First-principles data

HfAs (No. 194) was studied in phonons alone in PBEsol, at 300 K, where its electron λ_mfp(300 K) equals 4.6 nm.

Within DFT-r2SCAN, V2Ru (P-3m1) is found to have a root-mean-square Fermi speed ⟨v_F²⟩^(1/2) of 4.03 10⁵ m/s.

Within DFT-r2SCAN, Hf2Cu2In (No. 127) is found to have an E_f of -0.27 eV/atom.

Within r²SCAN+rVV10 with independent particles and HSE06's gap, YOBr3 (No. 4) is found to have a high-frequency dielectric constant ε∞ in the independent-particle approximation of 4.70, an Abbe number (νd) of 9.0, a polarization anisotropy of the absorption onset of 0.38 eV, a theoretical maximum solar cell efficiency for a film 500 nm thick of 3.4 % and an abs. coeff. (589 nm) of 0.00 per μm.

IrSn (P213) (wavelength: 633, thickness: 10) was studied in DFT-PBEsol, where its minimum plasma energy over polarizations equals 1.50 eV, its reflectance (633 nm) equals 55 %, its plasmonic figure of merit −ε′/ε″ at 633 nm equals 0.00, its CIELAB lightness equals 78, its redness (a*) equals -1 and its CIE b* equals 8.

YbNi2GeP (I4mm) was studied in DFT-r2SCAN, where its total magnetic moment per atom equals 0.00 μB per atom.

Within DFT-HSE06, CuAlSi2As4 (I-4) is found to have an E_f of -0.25 eV/atom.

Within r²SCAN+rVV10, KNa2Bi3 (No. 47) is found to have an E_f of -0.39 eV/atom.